r2SCAN-D4//ωB97X-D3(BJ) run on H⁻ + GaO⁺ ion-pair channel of gas-phase Ga(O)H under electron impact (remark: not checked against measurements) finished: thermochemical threshold at 0 K = 12.22 eV
B2GP-PLYP-D3(BJ)//ωB97X-D3(BJ) run on gas-phase ion-pair formation e⁻ + SiMe2Cl2 → SiMe2Cl⁺ + Cl⁻ + e⁻ (remark: not checked against measurements) finished: thermochemical threshold at 0 K = 8.04 eV
ωB97M-V//ωB97X-D3(BJ) run on gas-phase DEA channel Bi(NH2)2 + e⁻ → Bi(NH2)⁻ + NH2 (remark: not checked against measurements) finished: thermochemical threshold at 0 K = 0.97 eV
ωB97M-V//ωB97X-D3(BJ) run on the gas-phase dissociative electron attachment e⁻ + Ir(CO)(PMe3) → Ir(CO)⁻ + PMe3 (remark: not checked against measurements; includes a large, rough spin-orbit shift) finished: thermochemical threshold at 0 K = 1.41 eV